Crystal; Symmetry; Case; Functional; Remark; Result
tetragonal In2Ti4C; I4_1/amd; -; PBEsol; -; frequency of the lowest Γ-point optical mode (negative values denote imaginary frequencies) 75.77 cm-1
MgLaPdSi2; I-4m2; (100) surface, 10.4 Å film; HSE06; doubtful: it includes the strain energy of another functional's geometry; surface formation energy 1.47 J m-2